Simulation summary

Formula, Case, Theory, Minimum N–Cu separation [Å], QTAIM (Bader) atomic charge of the N solute [e], "Δδn (normal expansion, relative to clean GB) [Å]"
N-decorated Σ3(111)/[1-10] coherent twin GB in fcc-Cu, "interstitial dopant, areal concentration 6.02×10¹⁸ m⁻²", r2SCAN, 1.93, -1.26, 0.41